First-principles data

We ran GGA-PBEsol on BaPdO3 (P63mc, No. 186) and found that its energy of formation is -1.6 eV/atom.